- orthorhombic LaFeIn2 (Cmcm): DFT-r2SCAN N(EF) 0.48 per eV per atom
- YMg2Pt4Al (R-3m): DFT-r2SCAN N(EF) 0.36 per eV per atom
- monoclinic Ca2YHfSb4 (P2/m): r2SCAN+rVV10 N(EF) 0.29 per eV per atom
- monoclinic Ba6As3S (P2_1/c): r2SCAN+rVV10 N(EF) 0.33 per eV per atom
- Ba5Ga2Sn5 (C2/m): DFT-r2SCAN N(EF) 0.37 per eV per atom
- orthorhombic CrRh4Al3 (Pmmm): DFT-r2SCAN N(EF) 0.49 per eV per atom
- monoclinic Sr2Au2Bi3 (C2/m): r2SCAN+rVV10 N(EF) 0.27 per eV per atom
- orthorhombic Hf11Ni4Zn9 (Cmmm): DFT-r2SCAN N(EF) 0.47 per eV per atom
- La6YS8 (Fm-3m): r2SCAN+rVV10 N(EF) 0.40 per eV per atom
- orthorhombic BaSr2Au4 (Immm): DFT-r2SCAN N(EF) 0.43 per eV per atom
- tetragonal ErNiBC (P4/nmm): DFT-r2SCAN N(EF) 0.16 per eV per atom
- rhombohedral Y3Ir8Cu (R3m): DFT-r2SCAN N(EF) 0.82 per eV per atom
- hexagonal Ba2CaZn6 (P6/mmm): DFT-r2SCAN N(EF) 0.68 per eV per atom
- monoclinic SrAsP2 (C2/m): DFT-r2SCAN N(EF) 0.025 per eV per atom
- Sr11Bi10 (I4/mmm): r2SCAN+rVV10 N(EF) 0.23 per eV per atom
- tetragonal Fe4Ni15Ge (P4/mmm): DFT-r2SCAN N(EF) 0.60 per eV per atom